Simulation summary

* chalcopyrite CaGeN₂: DFT-HSE06 electronic permittivity 4.93, refractive index 2.22, birefringence 0.062, reflectance below the gap 0.144, electronic polarisability 7.11 Å³ per formula unit
* BaAl2Se4 (space group Cccm), at 600 K: r²SCAN+rVV10 median free path (heat carriers) 9.2 nm, median speed (heat carriers) 1.8 km/s, median lifetime (heat carriers) 5.2 ps
* MnVSbO6 (space group Pbcn): r²SCAN+U rms displacement along one axis at 298 K (Mn) 0.076 Å, rms displacement along one axis at 298 K (V) 0.060 Å, rms displacement along one axis at 298 K (Sb) 0.054 Å, rms displacement along one axis at 298 K (O) 0.076 Å
* MgPd5Zn2 (space group I4/mmm): DFT-r2SCAN superconducting temperature at other mu star (0.10) 0.00 K, superconducting temperature at other mu star (0.16) 0.00 K
* Cu1 Mg1 P1 (space group Pnma): r²SCAN with spin–orbit coupling (remark: The undoped crystal's own electrons and holes change the coefficient by 10 μV/K or more up to 10¹⁸ per cm³ at 300 K, up to 10¹⁹ at 600 K and up to 10²⁰ at 900 K, and the second set's often at heavier doping and lower temperature too. Those values, of which some even have their sign reversed, hang on the gap, and on giving electrons and holes the same relaxation time. r2SCAN usually makes a gap too narrow. HSE06 gives these bands a gap of 0.50 eV) undoped conductivity over relaxation time (c, 300 K) 0.024 ×10¹⁸ per Ω m s, undoped conductivity over relaxation time (c, 600 K) 0.50 ×10¹⁸ per Ω m s, undoped conductivity over relaxation time (c, 900 K) 1.8 ×10¹⁸ per Ω m s
* La3 S6 Y1 (space group R3̄): DFT-HSE06 electronic permittivity 5.07, refractive index 2.25, birefringence 0.060, reflectance below the gap 0.148, electronic polarisability 39.5 Å³ per formula unit
* Mg3ZnTe4 (space group P-43m), at 300 K: r²SCAN+rVV10 median free path (heat carriers) 200 nm, median speed (heat carriers) 2.0 km/s, median lifetime (heat carriers) 110 ps
* La1 O6 Rh1 Sr2 (space group P2₁/c): PBEsol+U (remark: without LO-TO splitting) highest zone-center phonon frequency 678 cm-1